Simulation summary

amorphous HfO2 with 6.7 OH/nm², tricarbonyl(trimethylenemethane)ruthenium adsorbed on a full inhibitor layer of (dimethylamino)trimethylsilane (bound by SiMe3(NMe2) + H* → SiC3H9* + C2H7N; 2.5 per nm²), A = 1.19 nm² per cell | transition-state theory on optB88-vdW//r²SCAN+rVV10 (remark: not checked against measurements; one patch of a glass that a learned potential made; with estimated vibrations) | activation energy of non-dissociative desorption at 250 °C (Arrhenius): 0.79 eV | base-10 logarithm of the rate constant for desorption of the intact molecule in s⁻¹ at 150 °C: 8.2 | base-10 logarithm of the rate constant for desorption of the intact molecule in s⁻¹ at 250 °C: 10.0 | base-10 logarithm of the rate constant for desorption of the intact molecule in s⁻¹ at 350 °C: 11.2
bare Cu(111), (cyclopentadienyl)tris(dimethylamido)hafnium adsorbed on a full inhibitor layer of pivalic acid (bound by tBuCOOH → C5H9O2* + ½ H2; 3.4 per nm²), less one molecule per cell,, 1.48 nm² cell | transition-state theory on rev-vdW-DF2//r²SCAN+rVV10 (remark: not checked against measurements; the inhibitors move aside, over an unknown barrier; with estimated vibrations) | activation energy of non-dissociative desorption at 250 °C (Arrhenius): 0.81 eV | base-10 logarithm of the rate constant for desorption of the intact molecule in s⁻¹ at 150 °C: 9.4 | base-10 logarithm of the rate constant for desorption of the intact molecule in s⁻¹ at 250 °C: 11.3 | base-10 logarithm of the rate constant for desorption of the intact molecule in s⁻¹ at 350 °C: 12.5
Pt(111) (clean surface), tricarbonyl(trimethylenemethane)ruthenium adsorbed on a full inhibitor layer of aniline (bound by aniline → aniline*; 1.8 per nm²), less one molecule per cell,, A = 1.67 nm² per cell | transition-state theory on optB88-vdW//r²SCAN+rVV10 (remark: not checked against measurements; with estimated vibrations) | activation energy of non-dissociative desorption at 250 °C (Arrhenius): 3.41 eV | base-10 logarithm of the rate constant for desorption of the intact molecule in s⁻¹ at 150 °C: -21.7 | base-10 logarithm of the rate constant for desorption of the intact molecule in s⁻¹ at 250 °C: -13.9 | base-10 logarithm of the rate constant for desorption of the intact molecule in s⁻¹ at 350 °C: -8.7
amorphous SiO2 with 4.1 OH/nm², (2,4-dimethylpentadienyl)(ethylcyclopentadienyl)ruthenium adsorbed on a full inhibitor layer of acetic acid (bound by AcOH + OH* → C2H3O2* + H2O; 3.4 per nm²), A = 1.45 nm² per cell | transition-state theory on r²SCAN+rVV10 (remark: not checked against measurements; crowded by its periodic images; one patch of a glass that a learned potential made; the slab has a lower form; with estimated vibrations) | activation energy of non-dissociative desorption at 250 °C (Arrhenius): 0.63 eV | log10 of the prefactor of molecular desorption in s⁻¹ at 250 °C: 18.9 | base-10 logarithm of the rate constant for desorption of the intact molecule in s⁻¹ at 150 °C: 11.4 | base-10 logarithm of the rate constant for desorption of the intact molecule in s⁻¹ at 250 °C: 12.8
amorphous Si3N4 with 4.3 NH2 and 4.3 NH per 100 Å² of surface, RuO4 adsorbed on a full inhibitor layer of butylamine (bound by BuNH2 → C4H11N*; 1.7 per nm²), A = 1.16 nm² per cell | transition-state theory on r²SCAN+rVV10 (remark: not checked against measurements; one patch of a glass that a learned potential made; the adsorbed precursor is ionized, so this holds only at about one per cell; the slab has a lower form; with estimated vibrations) | activation energy of non-dissociative desorption at 250 °C (Arrhenius): 1.15 eV | log10 of the prefactor of molecular desorption in s⁻¹ at 250 °C: 15.4 | base-10 logarithm of the rate constant for desorption of the intact molecule in s⁻¹ at 150 °C: 1.7 | base-10 logarithm of the rate constant for desorption of the intact molecule in s⁻¹ at 250 °C: 4.3 | base-10 logarithm of the rate constant for desorption of the intact molecule in s⁻¹ at 350 °C: 6.1
clean TiN(100), bis(ethylbenzene)molybdenum adsorbed on a full inhibitor layer of 3-hexyne (bound by hexyne → C6H9* + ½ H2; 2.8 per nm²), A = 1.78 nm² per cell | transition-state theory on rev-vdW-DF2//r²SCAN+rVV10 (remark: not checked against measurements; a structure isn't fully relaxed; its electronic state is in doubt; with estimated vibrations) | activation energy of non-dissociative desorption at 250 °C (Arrhenius): 0.61 eV | base-10 logarithm of the rate constant for desorption of the intact molecule in s⁻¹ at 150 °C: 11.2 | base-10 logarithm of the rate constant for desorption of the intact molecule in s⁻¹ at 250 °C: 12.6
bare W(110), tetrakis(dimethylamido)hafnium adsorbed on a full inhibitor layer of trichloro(propyl)silane (bound by Si(nPr)Cl3 → SiC3H7* + 3 Cl*; 1.3 per nm²), less one molecule per cell,, 1.48 nm² cell | transition-state theory on r²SCAN+rVV10 (remark: not checked against measurements; the inhibitors move aside, over an unknown barrier; with estimated vibrations) | activation energy of non-dissociative desorption at 250 °C (Arrhenius): 3.93 eV | log10 of the prefactor of molecular desorption in s⁻¹ at 250 °C: 23.7 | base-10 logarithm of the rate constant for desorption of the intact molecule in s⁻¹ at 150 °C: -23.1 | base-10 logarithm of the rate constant for desorption of the intact molecule in s⁻¹ at 250 °C: -14.2 | base-10 logarithm of the rate constant for desorption of the intact molecule in s⁻¹ at 350 °C: -8.1
amorphous Al2O3 with 7.2 OH/nm², MoO2Cl2 adsorbed on a full inhibitor layer of butylphosphonic acid (bound by BuPO3H2 + OH* → PC4H10O3* + H2O; 5.4 per nm²), less one molecule per cell,, A = 1.11 nm² per cell | transition-state theory on HSE06-D3(BJ)//r²SCAN+rVV10 (remark: not checked against measurements; one patch of a glass that a learned potential made; the reference layer relaxed to a lower form; the slab has a lower form; with estimated vibrations) | activation energy of non-dissociative desorption at 400 °C (Arrhenius): 1.13 eV | base-10 logarithm of the rate constant for desorption of the intact molecule in s⁻¹ at 250 °C: 7.5 | base-10 logarithm of the rate constant for desorption of the intact molecule in s⁻¹ at 400 °C: 9.9 | base-10 logarithm of the rate constant for desorption of the intact molecule in s⁻¹ at 550 °C: 11.5
bare Ru(0001), (tert-butylimido)tris(dimethylamido)tantalum adsorbed on a full inhibitor layer of (dimethylamino)trimethylsilane (bound by SiMe3(NMe2) → SiC5H14N* + ½ H2; 1.9 per nm²), less one molecule per cell,, 1.57 nm² cell | transition-state theory on r²SCAN+rVV10 (remark: not checked against measurements; with estimated vibrations) | activation energy of non-dissociative desorption at 250 °C (Arrhenius): 2.48 eV | log10 of the prefactor of molecular desorption in s⁻¹ at 250 °C: 23.6 | base-10 logarithm of the rate constant for desorption of the intact molecule in s⁻¹ at 150 °C: -5.9 | base-10 logarithm of the rate constant for desorption of the intact molecule in s⁻¹ at 250 °C: -0.2 | base-10 logarithm of the rate constant for desorption of the intact molecule in s⁻¹ at 350 °C: 3.6
Mo(110) (clean surface), MoO2Cl2 adsorbed on a full inhibitor layer of pivalic acid (bound by tBuCOOH → C5H9O* + O* + ½ H2; 2.6 per nm²), less one molecule per cell,, A = 1.54 nm² per cell | transition-state theory on optB88-vdW//r²SCAN+rVV10 (remark: not checked against measurements; with estimated vibrations) | activation energy of non-dissociative desorption at 400 °C (Arrhenius): 3.71 eV | base-10 logarithm of the rate constant for desorption of the intact molecule in s⁻¹ at 250 °C: -17.6 | base-10 logarithm of the rate constant for desorption of the intact molecule in s⁻¹ at 400 °C: -9.6 | base-10 logarithm of the rate constant for desorption of the intact molecule in s⁻¹ at 550 °C: -4.6
amorphous TiO2 with 4.1 OH/nm², (ethylcyclopentadienyl)(pyrrolyl)ruthenium adsorbed, A = 1.46 nm² per cell | transition-state theory on ωB97M-V//r²SCAN+rVV10 (remark: not checked against measurements; one patch of a glass that a learned potential made) | activation energy of non-dissociative desorption at 250 °C (Arrhenius): 1.70 eV | base-10 logarithm of the rate constant for desorption of the intact molecule in s⁻¹ at 150 °C: -1.3 | base-10 logarithm of the rate constant for desorption of the intact molecule in s⁻¹ at 250 °C: 2.6 | base-10 logarithm of the rate constant for desorption of the intact molecule in s⁻¹ at 350 °C: 5.2 | base-10 logarithm of the rate constant for desorption of the intact molecule in s⁻¹ at 450 °C: 7.0
amorphous WO3 with 4.1 OH per nm² (a model of tungsten's native oxide), butylphosphonic acid adsorbed, 1.46 nm² cell | transition-state theory on ωB97M-V//r²SCAN+rVV10 (remark: not checked against measurements; one patch of a glass that a learned potential made) | activation energy of non-dissociative desorption at 250 °C (Arrhenius): 1.56 eV | base-10 logarithm of the rate constant for desorption of the intact molecule in s⁻¹ at 150 °C: 1.3 | base-10 logarithm of the rate constant for desorption of the intact molecule in s⁻¹ at 250 °C: 4.9 | base-10 logarithm of the rate constant for desorption of the intact molecule in s⁻¹ at 350 °C: 7.3 | base-10 logarithm of the rate constant for desorption of the intact molecule in s⁻¹ at 450 °C: 9.0
Si(100)(2×1) saturated with one OH/H pair per dimer (all OH on one side of the row), butanethiol adsorbed, A = 1.18 nm² per cell | transition-state theory on HSE06-D3(BJ)//r²SCAN+rVV10 (remark: not checked against measurements) | activation energy of non-dissociative desorption at 250 °C (Arrhenius): 0.60 eV | base-10 logarithm of the rate constant for desorption of the intact molecule in s⁻¹ at 150 °C: 10.6 | base-10 logarithm of the rate constant for desorption of the intact molecule in s⁻¹ at 250 °C: 12.0 | base-10 logarithm of the rate constant for desorption of the intact molecule in s⁻¹ at 350 °C: 12.9
amorphous Ta2O5 with 4.7 OH/nm², HfCl4 adsorbed on a full inhibitor layer of acetic acid (bound by AcOH + OH* → C2H3O2* + H2O; 3.9 per nm²), less one molecule per cell,, A = 1.27 nm² per cell | transition-state theory on HSE06-D3(BJ)//r²SCAN+rVV10 (remark: not checked against measurements; one patch of a glass that a learned potential made; the slab has a lower form; with estimated vibrations) | activation energy of non-dissociative desorption at 250 °C (Arrhenius): 2.15 eV | base-10 logarithm of the rate constant for desorption of the intact molecule in s⁻¹ at 150 °C: -8.2 | base-10 logarithm of the rate constant for desorption of the intact molecule in s⁻¹ at 250 °C: -3.3 | base-10 logarithm of the rate constant for desorption of the intact molecule in s⁻¹ at 350 °C: 0.0